{"formula": "Sc3IrC4", "sg": "C2/m, monoclinic", "xc": "DFT (r2SCAN)", "formation energy [eV/atom]": -0.6}
{"formula": "SrS2", "sg": "I4/mcm", "xc": "a search for surface states (r2SCAN+rVV10)", "remark": "may differ on a face or cut of like energy", "computed reach of empty surface states into the gap [eV]": 0.00, "computed reach of filled surface states into the gap [eV]": 0.00, "computed part of the gap that surface states fill [eV]": 0.00}
{"formula": "Mo2TeSe3", "sg": "P3m1", "xc": "r2SCAN+rVV10", "density [g/cm³]": 7.06, "energy above competing phases [meV/atom]": 21, "cohesive energy [eV/atom]": 4.39}
{"formula": "NiRh3(111) surface", "sg": "I4/mmm, tetragonal", "xc": "DFT-PBEsol", "work function [eV]": 5.0}